DFT results

## SiO₂/strained-Si₀.₇₅Ge₀.₂₅(110) (in-plane lattice constant of Si), O atom (bonded to 2 Si at 1.61 to 1.62 Å with an angle of 131°; 2.6 Å from the defect's centre; 5.3 Å into the amorphous SiO2 from the interface) at an O dangling bond (backed by one Si) with F in place of the O (charge 0; 5.8 Å into the amorphous SiO2 from the interface) in a stack
r²SCAN ΔSCF on HSE06 geometries results
remark: atoms' shifts narrowly missed their lab check; one small model of the interface
O 1s XPS peak shift toward higher binding energy from the average position inside the amorphous SiO₂ before the defect is introduced: 0.10 eV

## polar orthorhombic HfO₂ (Pca2₁, no. 29), nitrogen–scandium complex (NO–ScHf), charge +3, spin 1/2, on the O site with 3 Hf at a mean 2.10 Å, about C1 symmetry, nucleus: Hf with 6 O at 2.04 to 2.23 Å and 1 N at 2.30 Å, 2.3 Å from the atom with the most spin
HSE06 results
remark: the electron may be partly the host's own; the isotropic part lacks core polarization
¹⁷⁷Hf A-tensor eigenvalue of smallest magnitude: -6.59 MHz
¹⁷⁷Hf HFC principal value A_ii (second largest in magnitude): -8.70 MHz
hafnium-177 hyperfine interaction tensor eigenvalue farthest from zero: -9.60 MHz

## diamond cubic Si (Fd-3m, no. 227), gallium–cobalt complex (Ga_Si–Coᵢ), charge 0, spin 1, about C3v symmetry, nucleus: Si with 4 Si at 2.36 to 2.39 Å and 1 Co at 2.75 Å, 2.75 Å from the atom with the most spin, mean of 3 alike
r²SCAN on HSE06 geometries results
local spin population from Voronoi analysis: -0.006 electrons

## insertion reaction Nb(CH₃)₃Cl₂ + SiCl₂ → Nb(SiCl₃)(CH₃)₃Cl in the gas phase
ωB97M-V//ωB97X-D3(BJ) results
remark: this method missed its lab check on transition metals' reaction enthalpies
ΔH of reaction at 298 K: -93.6 kJ mol⁻¹
ΔG of reaction at 100 °C and 1 bar: -25.4 kJ mol⁻¹
ΔG of reaction at 200 °C and 1 bar: -7.5 kJ mol⁻¹
ΔG of reaction at 300 °C and 1 bar: 10.2 kJ mol⁻¹
ΔG of reaction at 400 °C and 1 bar: 27.5 kJ mol⁻¹